{"formula": "VSe2 (vanadium diselenide)", "sg": "#166", "xc": "r²SCAN+rVV10", "closest V–Se contact distance [Å]": 2.49}
{"formula": "Sc3TaCo4", "sg": "#47", "xc": "r²SCAN", "closest Ta–Co contact distance [Å]": 2.57, "closest Sc–Co contact distance [Å]": 2.69}
{"formula": "Ba2Ag8Se7", "sg": "#31", "xc": "r²SCAN", "shortest Se–Se bond length [Å]": 2.46, "closest Ag–Se contact distance [Å]": 2.56, "closest Ba–Se contact distance [Å]": 3.28}
{"formula": "Ba3Sn2As4", "sg": "#15", "xc": "r²SCAN+rVV10", "closest Sn–As contact distance [Å]": 2.57, "closest Ba–As contact distance [Å]": 3.26}
{"formula": "Ba2ZnIn", "sg": "P4/mmm", "xc": "r²SCAN", "closest Ba–In contact distance [Å]": 3.63, "closest Ba–Zn contact distance [Å]": 3.63}
{"formula": "MgAg3Ga", "sg": "#14", "xc": "r²SCAN", "closest Ag–Ga contact distance [Å]": 2.77, "closest Mg–Ag contact distance [Å]": 2.82}
{"formula": "C2H18CoN2O12S2", "sg": "#2", "xc": "r²SCAN+U+rVV10", "closest H–O contact distance [Å]": 0.98, "closest N–H contact distance [Å]": 1.03, "closest H–C contact distance [Å]": 1.09, "closest S–O contact distance [Å]": 1.47, "closest Co–O contact distance [Å]": 2.07}
{"formula": "V5MnFe6", "sg": "Cmmm", "xc": "r²SCAN", "closest V–Fe contact distance [Å]": 2.49, "closest Mn–Fe contact distance [Å]": 2.56}
{"formula": "CaCuF5", "sg": "P21/c", "xc": "r²SCAN", "closest Cu–F contact distance [Å]": 1.83, "closest Ca–F contact distance [Å]": 2.21}
{"formula": "La2ScNiRh2Sn3", "sg": "#38", "xc": "r²SCAN", "closest Ni–Sn contact distance [Å]": 2.66, "closest Rh–Sn contact distance [Å]": 2.76, "closest Sc–Ni contact distance [Å]": 2.90, "closest La–Rh contact distance [Å]": 3.00}
{"formula": "Na3Sc2MoO6", "sg": "#12", "xc": "r²SCAN+U", "closest Sc–O contact distance [Å]": 2.13, "closest Mo–O contact distance [Å]": 2.16, "closest Na–O contact distance [Å]": 2.39}
{"formula": "BaEuSn", "sg": "Pnma", "xc": "r²SCAN", "closest Eu–Sn contact distance [Å]": 3.34, "closest Ba–Sn contact distance [Å]": 3.62}
{"formula": "LiGe", "sg": "#141", "xc": "r²SCAN", "shortest Li–Li bond length [Å]": 2.66, "shortest Ge–Ge bond length [Å]": 2.68, "closest Li–Ge contact distance [Å]": 2.68}
{"formula": "Co2Ni5Ir2", "sg": "#2", "xc": "r²SCAN", "shortest Ni–Ni bond length [Å]": 2.45, "closest Co–Ni contact distance [Å]": 2.46, "closest Co–Ir contact distance [Å]": 2.52}
{"formula": "monoclinic CoSb2", "sg": "P21/c", "xc": "r²SCAN", "closest Co–Sb contact distance [Å]": 2.50}
{"formula": "Cs2SiO2(OH)2", "sg": "#2", "xc": "r²SCAN", "closest H–O contact distance [Å]": 0.99, "closest Si–O contact distance [Å]": 1.59, "closest Cs–O contact distance [Å]": 2.96}